According to DFT (LDA), CaCo2SbSi (I4mm, #107) (-1.2% equibiaxial strain in (001)) has a DOS within ~0.2 eV of EF of 0.569 states/eV per atom. At the hybrid DFT (HSE06) level, infinite-layer CaCuO2 (+1.5% strain applied along the [110] axis) shows a V/N of 12 Å³ per atom. At the r²SCAN+D3(BJ) level, Cl4Cu2Zn (P-42m, #111) (remark: without LO-TO splitting) shows an ω_max(Γ) of 290 cm^-1. At the DFT (PBEsol) level, CuNbO6V (P1, #1) shows a calculated VBM–CBM gap of 0.6 eV.